Q: What does r2SCAN meta-GGA give for triclinic ZnGa<sub>19</sub>Nb<sub>4</sub>PO<sub>40</sub> [P1]?
A: The shear modulus is 78 GPa and the Young's modulus is 203 GPa.

Task: estimate the r2SCAN+rVV10 result for cubic Mg<sub>3</sub>ZnTe<sub>4</sub> [P-43m].
Answer: shear modulus 15 GPa and Young's modulus 40 GPa

Task: estimate the r2SCAN meta-GGA result for rhombohedral Pd<sub>3</sub>AuBi<sub>2</sub>Sb<sub>6</sub> [R-3].
Answer: shear modulus 34 GPa and Young's modulus 90 GPa

Task: estimate the r2SCAN meta-GGA result for orthorhombic BaSr<sub>2</sub>O<sub>3</sub> [Immm].
Answer: shear modulus 49 GPa and Young's modulus 124 GPa